First-principles data

Compound & Case & Method & Remark & Work function of the bare surface [eV] \\
\hline
clean Cu(111) & ordered monolayer of the thiol C12H10S (R-SH → RS* + ½ H2, R = biphenyl-4-yl), areal density 4.55 nm⁻², 2-molecule supercell & BEEF-vdW on rev-vdW-DF2 geometries & not checked against measurements & 4.99 \\
clean Mo(110) & ordered monolayer of the carboxylic acid C11H5F17O2 (R-COOH → RCOO* + ½ H2, R = 1H,1H,2H,2H-perfluorodecyl), areal density 2.86 nm⁻², 1-molecule supercell & optB88-vdW on rev-vdW-DF2 geometries & not checked against measurements; noisy by about 0.05 eV & 4.84 \\